{"formula": "VNiSi", "sg": "F-43m", "case": "on the lattice of TaNiSi", "xc": "MACE-MPA-0 (machine-learned potential)", "compression modulus [GPa]": 98}